Simulation summary

When Bi₃SbSe₆ [No. 160] is calculated with HSE06+D3(BJ), the calculated bandgap energy is 0.42 eV.
We ran N12 on Ta₃V₂ [No. 69] and found that its V/N is 15.8 Å^3/atom.
We ran HSE12 on CaH2 [Fm-3m] (remark: doubtful: it includes the strain energy of another functional's geometry) and found that its ΔE (vs. Pnma phase) is 20.05 meV/atom.
We ran PBEsol on NaRuF₆ [No. 149] (remark: doubtful) and found that its hole effective mass (harmonic mean over directions) is 6.022 mₑ.
When MgTlSbCl₆ [No. 149] is calculated with HSE06, the V/N is 31.5 Å^3/atom.
We ran PBEsol on TiCu₃ [No. 123] and found that its mass per unit volume is 7.953 g/cm³, its mean nearest-neighbour (NN) spacing is 2.530 Å, its a is 2.614 Å, its lattice parameter c is 7.288 Å and its Ti-site bond length averaged over the 12 nearest neighbours is 2.666 Å.
When Cs₂Na₂TiTe₄ [No. 21] is calculated with AM05 (remark: doubtful: it includes the strain energy of another functional's geometry), the ΔEf is -0.90 eV atom⁻¹.
When TiCu₂ [No. 129] is calculated with r²SCAN, the V/N is 13.3 Å^3/atom.
We ran LDA on AgMnO2 [C2/m] (-2% biaxial strain in the (100) plane) (remark: not the ground state) and found that its N(E) within ~0.2 eV of EF is 0.229 states/eV per atom, its ⟨vF⟩ is 2.025 10⁵ m/s, its spin polarization near EF is -1.92 % and its largest local magnetic moment (spin contribution) is 3.504 μ_B.
We ran r²SCAN on YInGa₂N₄ [No. 82] (-1.2% biaxial strain in the (001) plane) and found that its a is 4.832 Å, its lattice parameter c is 9.445 Å, its mass per unit volume is 6.012 g/cm³, its mean nearest-neighbour (NN) spacing is 2.022 Å, its distance from indium to the closest atom in its first coordination shell is 2.175 Å and its longest In bond length in the first coordination shell is 2.175 Å.
We ran PET-OMAD-S (machine-learned potential) on PtIn₂ [No. 225] (-2.4% biaxial strain in the (111) plane) (remark: without LO-TO splitting) and found that its highest Γ-point phonon frequency is 147 cm⁻¹.
We ran rSCAN on V₂CGe [No. 160] and found that its V/N is 11.7 Å^3/atom.
When MgAs₂ [No. 98] is calculated with PBEsol, the hole effective mass (harmonic mean over directions) is 0.243 mₑ, the VRH shear modulus G is 16.39 GPa, the Young's modulus E in the Hill approximation is 43.42 GPa, the elastic stiffness constant C11 is 46.49 GPa, the elastic stiffness constant C12 is 37.32 GPa and the elastic stiffness constant C13 is 31.58 GPa.
We ran PET-MAD-S 1.6 (machine-learned potential) on GaAl₆BN₈ [No. 216] (at 3 GPa) and found that its V/N is 9.8 Å^3/atom.
When InAu₂Sb [No. 47] is calculated with r²SCAN, the ΔEf is -0.13 eV atom⁻¹.
When LiAgCl2 [P-4m2] is calculated with r²SCAN, the V/N is 23.2 Å^3/atom.